Calculated properties

When neutral V_Al (site 1 of 2) in InAl2BP4 (space group P3m1) (32-atom cell, from the pure elements) is calculated with PBE (remark: doubtful), the defect formation enthalpy ΔH_f is 3.69 eV.

When a (110)-oriented β-cobalt surface (7.3 Å film) is calculated with PBEsol, the magnetic moment is 1.68 μ_B/atom.

We ran PBEsol on MnTe2 (manganese ditelluride) (space group Pa-3) and found that its average volume per atom is 20.6 Å^3/atom.

We ran PBE on S_P in wurtzite aluminum phosphide (space group P63mc) (5.56% S) and found that its lattice parameter a is 3.900 Å, its unit cell dimension c is 6.320 Å, its mean dopant-site bond length (CN = 4) is 2.447 Å and its volume change per atom is -0.208 %.